Calculated properties

Calculations on Mg₂NaRbAs₂ (P4mm) with DFT (LDA) yield a formation energy from the elements of -0.65 eV per atom. Calculations on ordered MoGe₀.₅Si₁.₅ (P4mm) with DFT-r2SCAN yield a formation energy from the elements of -0.36 eV per atom. With DFT-HSE06, we obtain for Li3LaBi2 (P-3m1) a formation energy from the elements of -0.89 eV per atom. With r²SCAN+D4, we obtain for Mg2AgInTe4 (I-42m) a formation energy from the elements of -0.70 eV per atom. With DFT-HSE06, we obtain for Cd₃PbSe₂Te₂ (Cm) a formation energy from the elements of -0.49 eV per atom. Calculations on SrMgOTe (P63mc) with DFT-r2SCAN yield a formation energy from the elements of -2.12 eV per atom. With DFT (LDA), we obtain for PtIr (Pmma) a formation energy from the elements of 0.18 eV per atom. Calculations on TaZr₂C₃ (Immm) with DFT-HSE06 (remark: doubtful: it includes the strain energy of another functional's geometry) yield a formation energy from the elements of -0.96 eV per atom. Calculations on Rh₂MgO₆ (P3̄1m) with MS1 yield a formation energy from the elements of -1.10 eV per atom. Calculations on InAuZr (P6₃mc) with SevenNet-l3i5 (machine-learned potential) yield a formation energy from the elements of -0.46 eV per atom. With DFT-HSE06, we obtain for NiPd₅ (P4/mmm) (remark: doubtful) a formation energy from the elements of -0.15 eV per atom. With PET-OMAD-S (machine-learned potential), we obtain for Zn₂RuCa (P4/mmm) a formation energy from the elements of -0.07 eV per atom.